{"compound": "Hf3Ti2S2Se8", "space_group": "P3m1, trigonal", "system": "neutral hafnium vacancy (V_Hf) (site 3 of 3), 45-atom host supercell", "method": "r2SCAN+D3(BJ)", "mean outward NN displacement Δr around the defect [Å]": 0.419, "maximum atomic displacement in the host lattice [Å]": 0.867}
{"compound": "Sc2SbSe", "space_group": "R-3m", "method": "MACE-MPA-0 (machine-learned potential)", "minimum optical phonon frequency ω_min at the Γ point (imaginary modes negative) [cm-1]": 122.7}
{"compound": "In4Ga4As3Sb5", "space_group": "P1, triclinic", "system": "neutral antisite antimony on the gallium sublattice (Sb_Ga) (site 4 of 4), pure-element reservoirs, 32-atom supercell", "method": "WC", "remark": "doubtful: it includes the strain energy of another functional's geometry", "defect formation enthalpy ΔHf [eV]": 1.57}
{"compound": "Mo2GaB", "space_group": "P63/mmc, hexagonal", "system": "neutral antisite boron on the gallium sublattice (B_Ga), 32-atom host supercell", "method": "r2SCAN", "average DOS within approximately ±0.4 eV of the Fermi level [states/eV per atom]": 0.448}
{"compound": "Li4HF3", "space_group": "Pm-3m, cubic", "system": "chlorine substituting for fluorine (Cl_F), substitution level 1/12", "method": "HSE06", "calculated largest gap near EF [eV]": 7.957, "calculated HOMO-LUMO gap [eV]": 7.957}
{"compound": "TiIr4Al5", "space_group": "P4/mmm, tetragonal", "system": "(110) surface plane, 8.3 Å thick film", "method": "HSE06", "average DOS within approximately ±0.2 eV of the Fermi level [states/eV per atom]": 0.361}
{"compound": "Sn3PtS8", "space_group": "P2/m, monoclinic", "system": "atomically thin sheet, N = 2 layers", "method": "revTPSS", "electron affinity (EA) [eV]": 4.71}
{"compound": "CaYIr", "space_group": "F-43m", "method": "vdW-DF-cx", "remark": "doubtful: it includes the strain energy of another functional's geometry", "ΔEf [eV per atom]": -0.42}
{"compound": "Bi2OS2", "space_group": "Cmc21, orthorhombic", "method": "MACE-MPA-0 (machine-learned potential)", "remark": "doubtful: it relaxed to a cell whose proportions differ from the given one's by over 8%", "ΔEf [eV per atom]": -0.69}
{"compound": "Au5Ag", "space_group": "Cmmm, orthorhombic", "method": "PBEsol", "ΔEf [eV per atom]": -0.03}
{"compound": "Pd2Au6Al", "system": "(100) film, about 14 Å thick (on the ordered crystal's own axes), with Cu for the outermost Au", "method": "r2SCAN", "average DOS within approximately ±0.2 eV of the Fermi level [states/eV per atom]": 0.319}
{"compound": "Sc4Hf3TaN8", "space_group": "R-3m", "system": "P substituting for N (next to 3 Hf and 3 Sc), 1 in 16", "method": "HSE06", "substitutional energy [eV]": 3.76}
{"compound": "Sr3Al2Ge4", "space_group": "C2/m, monoclinic", "method": "LDA", "remark": "doubtful: it includes the strain energy of another functional's geometry", "ΔEf [eV per atom]": -0.57}
{"compound": "NbOBr2", "space_group": "P-1, triclinic", "system": "atomically thin sheet, N = 2 layers", "method": "LDA", "electron affinity (EA) [eV]": 5.07}
{"compound": "SrPb4Se2S3", "space_group": "Immm", "method": "BEEF-vdW", "enthalpy of mixing ΔH_mix from the Immm end members SrPb4Se5 and SrPb4S5 [meV atom⁻¹]": 16.83}
{"compound": "Mg2InSbN4", "space_group": "Pmn21", "system": "Ge substituting for Sb, 1 in 4", "method": "MS1", "remark": "doubtful: it includes the strain energy of another functional's geometry", "substitutional energy [eV]": 0.47}